First-principles data

[r2SCAN] amorphous InGaZnO₄, O atom (bonded to 3 In; 3.53 Å from the defect) at interstitial H (charge +1; as a hydroxyl; nearest metals Zn at 2.6 Å, In at 2.6 Å, Ga at 2.6 Å, In at 2.7 Å and Zn at 2.8 Å) (remark: not checked against measurements; a learned potential made the glass; includes a lasting rearrangement of the glass; without the cell's charged background, about 0.2 eV higher per unit of positive charge; with the core hole its sign may differ): initial-state chemical shift of the O 1s binding energy from its mean in the defect-free film = -0.30 eV, ΔE_B(O 1s, initial state) with respect to the same site in the defect-free cell = -0.06 eV
[PBEsol] single Mo atom adsorbed on Al(111) at a biaxial strain of −1.5% (remark: not checked against measurements; the search for paths was incomplete; a saddle lies slightly off the traced path; functionals disagree on its spin): hopping diffusion barrier E_hop along the lowest-barrier direction = 0.089 eV, adatom–surface atom exchange barrier, E_ex = 0.572 eV
[optB88-vdW//rev-vdW-DF2] surface reaction CH₃CH(CH₃)OH_ads → CH₃CH(CH₂)OH_ads + H_ads on Mo(110) with 10.7 × 10¹⁴ cm⁻² of preadsorbed F, lateral cell area: 1.12 nm² (remark: the same calculation in rev-vdW-DF2 missed its lab check on clean surfaces' barriers; the layer has a lower arrangement that the search missed; the layer rearranges into a higher form than its reference, and a lower one may exist): energy barrier for the surface reaction from the adsorbed initial state = 1.36 eV, ΔΔE_TS (covered − clean, each vs. gas phase) = 0.06 eV
[PBEsol on r²SCAN+rVV10 geometries] IrAl(110)/Pca2_1-HfO₂(001)/IrAl(110) heterostructure under short-circuit boundary conditions, 8 cation planes thick, CsCl-type IrAl strained to fit the film, abrupt single-domain model, polarization counted from cubic fluorite, polarized from bottom to top, with one O moved from the film's outermost layer into the electrode at the bottom interface, one per 79 Å², neutral cell (remark: the same calculation in r2SCAN+rVV10 missed its lab check): energy change on moving that oxygen atom into the electrode = 3.25 eV
[r2SCAN] InAs (indium arsenide) (F4̄3m, cubic), uniaxial tension along [100] superimposed on a constant hydrostatic pressure of 8 GPa, other stress components relaxed, stress and strain relative to the hydrostatic state (remark: past the first instability in r2SCAN): deformation enthalpy at 20% elongation = 191.0 meV atom⁻¹, deformation enthalpy at 22.5% elongation = 243.0 meV atom⁻¹, deformation enthalpy at 25% elongation = 299.1 meV atom⁻¹, deformation enthalpy at 27.5% elongation = 357.3 meV atom⁻¹, deformation enthalpy at 30% elongation = 416.2 meV atom⁻¹, deformation enthalpy at 31.2% elongation = 445.0 meV atom⁻¹
[LAK on r²SCAN geometries] amorphous In-Ga-Zn oxide (In:Ga:Zn = 2:1:3), O atom (bonded to 1 In, 1 Ga and 1 Zn; 2.84 Å from the defect) at interstitial H (charge -1; as a hydroxyl; nearest metals Zn at 2.4 Å, Ga at 2.4 Å, Zn at 2.4 Å, Zn at 2.7 Å and Ga at 3.1 Å) (remark: such values missed their lab check; a learned potential made the glass; it may ionize in a larger cell; metals trap two of the electrons, and in HSE06 such forms are almost never as stable as charge +1): ¹⁷O quadrupole coupling C_Q (eQV_zz/h) = 4.67 MHz
[r²SCAN+rVV10] Ru/o-ZrO₂/Ru stack in short circuit ((111)-oriented Pca2_1 film, (0001)-oriented metal), 6 cation planes thick, hcp Ru strained to fit the film, abrupt single-domain model, polarization counted from cubic fluorite, with 1/2 O removed and 1/2 F added for each outermost cation at its top interface, polarized away from the top interface, at the interface that the polarization points away from (remark: not checked against measurements): areal number density of film F to electrode Ru contacts = 2.2 per nm², shortest F(film)–Ru(electrode) distance = 2.09 Å, ⟨d⟩ of F(film)–Ru(electrode) contacts = 2.09 Å, areal number density of film O to electrode Ru contacts = 6.6 per nm², shortest O(film)–Ru(electrode) distance = 2.09 Å, ⟨d⟩ of O(film)–Ru(electrode) contacts = 2.26 Å
[HISS] quartz (silica) (P3₂21, trigonal), Al_Si-Hᵢ pair, M_tot = 0 μ_B at q = 0, M_tot = 1 μ_B at q = -1 (remark: one charge is never the lowest (negative U); from an extrapolated curve; such values missed their lab check): E_rel (q = -1, from the q = 0 geometry) = 3.94 eV